| Crystal | Symmetry | System | Functional | Remark | Result | observed |
|---|---|---|---|---|---|---|
| PtAg | Pmmn | - | HSEsol | - | calculated energy gap 0.00 eV | - |
| SrMgPd2Hg | I-4m2 | - | TM | - | density of states within about 0.2 eV of the Fermi energy 0.380 states/eV per atom | - |
| Hf2S3 | C2/m | - | mBEEF | - | E_form -1.63 eV/atom | - |
| CuAl2PSe2 | I-4m2 | - | PET-MAD-S 1.6+D3(BJ) (machine-learned potential) | - | E_form -0.73 eV/atom | - |
| NbVO5 | P4/nmm | +2% strain applied along the [001] axis | r2SCAN | - | energy difference ΔE with respect to the unstrained lattice 1.017 meV atom⁻¹; uniaxial stress (tension positive) 1.399 GPa | - |
| FeB | P-6m2 | +0.75% uniaxial strain along [1-100] | PBEsol+DMFT | - | largest persistent d-electron local moment in the paramagnet 0.174 μB; largest unscreened (instantaneous) d-shell local moment 1.641 μB; quasiparticle mass enhancement 1.386 | - |
| MgSc2Se2Te2 | C2 | - | r2SCAN | doubtful | directionally averaged hole effective mass (harmonic mean) 1.754 m_e | - |
| Cu2GeS3 | Imm2 | - | r2SCAN | - | lattice parameter a 3.745 angstrom; length of lattice vector b 11.10 angstrom; unit cell dimension c 5.278 angstrom; density 4.478 g/cm^3; average distance from each atom to its closest neighbor 2.246 angstrom; shortest Cu–neighbor distance in the first coordination shell 2.272 angstrom | Cu2GeS3 (ZnS type): density 4.39 g/cm³ (X-ray) |
| BaSnF6 | Fm-3m | under biaxial strain of +1.6% in the (111) plane | LDA | doubtful | directionally averaged hole effective mass (harmonic mean) 9.230 m_e | - |
| Zr2Ir2GaAl | P-6m2 | - | PBEsol | doubtful: it relaxed to a cell whose proportions differ from the given one's by over 8% | density of states within about 0.2 eV of the Fermi energy 0.628 states/eV per atom | - |
| V2Pt2Se5Te3 | P3m1 | - | r²SCAN+rVV10 | - | V/N 22.9 A^3/atom | - |
| KTlIn2Cl4 | P2/m | - | PBEsol | - | density 4.108 g/cm^3; average distance from each atom to its closest neighbor 3.129 angstrom; lattice parameter a 7.694 angstrom; length of lattice vector b 4.439 angstrom; unit cell dimension c 7.713 angstrom; β (conventional cell) 109.4 ° | - |